Simulation summary

HSE03 gives Nb substituting for Co in CsCl-type CoSi in Pm-3m (6.25% Nb) an electronic density of states near the Fermi level (within about 0.4 eV) of 0.168 states/eV per atom and a spin polarization near E_F of 27.61 %.

rMS-RPBEl gives Bi_Pt (site 1 of 2) in D024 Pt3Ti in P63/mmc (sublattice concentration 1/24) an electronic density of states near the Fermi level (within about 0.4 eV) of 0.578 states/eV per atom.

LDA gives Mn5Si3-type Ti5Si3 an electronic density of states near the Fermi level (within about 0.4 eV) of 0.722 states/eV per atom.

r2SCAN+SOC gives Mg_In (8-fold site) in In3Zn8La3 in C2/m (sublattice concentration 1/6) an electronic density of states near the Fermi level (within about 0.4 eV) of 0.481 states/eV per atom.

vdW-DF2 predicts that Se substituting for F (site 2 of 3) in Ba2F5 in Ibam (1 in 20) (remark: doubtful: the average over energy may be far from the value at the Fermi level itself, and can even change the other way) has an electronic density of states near the Fermi level (within about 0.4 eV) of 0.101 states/eV per atom.

HSE predicts that Te substituting for P in Sr2Pd4PSb3 in P-4m2 (1 in 4) has an electronic density of states near the Fermi level (within about 0.4 eV) of 0.384 states/eV per atom.

GGA-PBEsol gives Ca_Ni in L12 SnNi3 (16.7% Ca substitution) an electronic density of states near the Fermi level (within about 0.4 eV) of 0.777 states/eV per atom.

HISS gives Mo_As^{0} in ordered MoAs0.5P0.5 in P-6m2 (36-atom supercell) an electronic density of states near the Fermi level (within about 0.4 eV) of 0.324 states/eV per atom.

r²SCAN predicts that Pt2IrLa3 in C2/m has an electronic density of states near the Fermi level (within about 0.4 eV) of 0.586 states/eV per atom.

optB88-vdW predicts that a neutral Al vacancy (next to 8 Al, 2 Mo and 2 Ta) in TaMoCuAl8 in Cm (33-atom cell) (remark: doubtful: the average over energy may be far from the value at the Fermi level itself, and can even change the other way) has an electronic density of states near the Fermi level (within about 0.4 eV) of 0.324 states/eV per atom.

r²SCAN predicts that Cu5Si in P-62m has an electronic density of states near the Fermi level (within about 0.4 eV) of 0.312 states/eV per atom.

GGA-PBEsol gives V_Ni^{0} (site 4 of 7) in Ni10PdCo in Imm2 (36-atom supercell) an electronic density of states near the Fermi level (within about 0.4 eV) of 1.496 states/eV per atom, a spin polarization near E_F of -68.03 %, a net magnetic moment of the simulation cell (spin only) of 24.91 μ_B and a largest local magnetic moment (spin contribution) of 1.842 μ_B.

r²SCAN gives Mg_In in InYb3C in Pm-3m (sublattice concentration 1/8) (remark: doubtful) an electronic density of states near the Fermi level (within about 0.4 eV) of 5.280 states/eV per atom.

rMS-RPBEl predicts that Pd5AuSb in P4/mmm has an electronic density of states near the Fermi level (within about 0.4 eV) of 0.569 states/eV per atom.

r2SCAN-L predicts that Zn substituting for Pt in Pt2Si in I4/mmm (6.25% Zn) has an electronic density of states near the Fermi level (within about 0.4 eV) of 0.327 states/eV per atom.

r2SCAN+rVV10 predicts that Ni substituting for Cu in TiIr2Cu in P4/mmm (1 in 8) has an electronic density of states near the Fermi level (within about 0.4 eV) of 0.702 states/eV per atom.

HLE17 gives Pd_Al (next to 8 Al and 4 Ti) in HfGa2-type Al2Ti (sublattice concentration 1/16) an electronic density of states near the Fermi level (within about 0.4 eV) of 0.517 states/eV per atom.

HSE03 predicts that a neutral Cr-on-Mg antisite (next to 1 Cr, 1 Ga and 10 Mg) in Mg14CrGa in P-6m2 (32-atom cell) has an electronic density of states near the Fermi level (within about 0.4 eV) of 0.335 states/eV per atom, a spin polarization near E_F of -7.14 %, a net magnetic moment of the simulation cell (spin only) of 12.99 μ_B and a largest local magnetic moment (spin contribution) of 4.342 μ_B.

HSE predicts that Ga_Sn (site 2 of 2) in Sn3Pd12Ca in P4/mmm (sublattice concentration 1/6) has an electronic density of states near the Fermi level (within about 0.4 eV) of 0.342 states/eV per atom.

GGA-PBEsol predicts that Fe_Cu in CuNiWTi in P4mm (sublattice concentration 1/8) has an electronic density of states near the Fermi level (within about 0.4 eV) of 0.902 states/eV per atom and a largest local magnetic moment (spin contribution) of 0.000 μ_B.

HSE gives In substituting for Ir (13-fold site) in Ir3Si in I4/mcm (1 in 24) an electronic density of states near the Fermi level (within about 0.4 eV) of 0.359 states/eV per atom.

r²SCAN predicts that Zr substituting for Ag in hcp Ag in P63/mmc (1 in 36) has an electronic density of states near the Fermi level (within about 0.4 eV) of 0.328 states/eV per atom.

r²SCAN gives V_Ni^{0} in NiLaSiN in P4/nmm (32-atom supercell) an electronic density of states near the Fermi level (within about 0.4 eV) of 0.407 states/eV per atom.

GGA-PBEsol predicts that F_N in delta-WN (12.5% F substitution) has an electronic density of states near the Fermi level (within about 0.4 eV) of 0.423 states/eV per atom.